crystal; space group; case; functional; remark; result; lab value
CrMoN2; P-3m1; P-3m1 order with 12% unlike pairs; r2SCAN meta-GGA; doubtful: it includes the strain energy of another functional's geometry; ΔE relative to the P3m1 ordered structure (12% unlike pairs) 1.045 meV/atom; -
SnGeSSe; -; sheet; GGA-PBEsol; doubtful; CBM depth below vacuum 3.89 eV; -
SrO₂; I4₁/amd; -; revPBE; -; formation enthalpy -1.23 eV per atom; SrO2 (I4/mmm): formation enthalpy -153.6 kcal/mol (298 K)
Sn₃Ge₅; P3m1; +2% uniaxial strain along [1-100]; GGA-PBE; -; mean lateral strain ε_lat -0.410 %; -
PbAlGd; Cmcm; -; PBE+U; -; maximum atom-resolved spin moment 6.980 μB; -
CrMoC₂Se₂; P2/m; -; DFT-LDA; -; "length of lattice vector a 4.979 Å; b 3.018 Å; lattice constant c 5.777 Å; density 6.556 g/cm^3; average nearest-neighbor distance ⟨d_NN⟩ 2.072 Å; conventional unit-cell parameter β 105.7 °"; -
Sn₃S₄Se₂; P3̄m1; +1.5% biaxial strain in the (0001) plane, other dimensions held; DFT-LDA; -; electron effective mass 0.34 m₀; -
HfZr3O8; Amm2; -; MACE-MPA-0 (machine-learned potential); -; volume per atom 11.7 Å3/atom; -